Q: What does r²SCAN+rVV10 give for GaAlSe2 (space group C2/c)?
A: The enthalpy of formation is -0.65 eV per atom.

Task: estimate the r²SCAN+rVV10 result for Cl18Nb6Rb2Sr (space group R-3).
Answer: enthalpy of formation -1.90 eV per atom